Within r²SCAN ΔSCF on r²SCAN+rVV10 geometries, an N atom (in a molecule with no bond to the surface; bonded to 2 C and Ta; N-C 1.44 to 1.45 Å, N-Ta 2.04 Å; one of 4 alike) of intact adsorbed Ta(NMe2)5 on bare NiAl(110) (coverage 1.08 per nm²) (remark: not checked against measurements) is found to have an initial-state part of the N 1s shift (relative to N bonded to 2 C and Ta in gaseous Ta(NMe2)5, a mean over 4 such atoms, after adding the adsorbate-free surface's work function) of 0.73 eV.
An N atom (bonded to N and O) of intact adsorbed N2O on bare monoclinic ZrO2(-111) (coverage 0.75 per nm²) was studied in r²SCAN ΔSCF on r²SCAN+rVV10 geometries (remark: not checked against measurements), where its initial-state part of the N 1s shift (relative to N bonded to N and O in gaseous N2O) equals 0.69 eV.